{"formula": "triclinic Ce2CuBr8", "sg": "P1, #1", "xc": "r²SCAN+rVV10", "total magnetic moment per atom [μ_B/atom]": 0.08}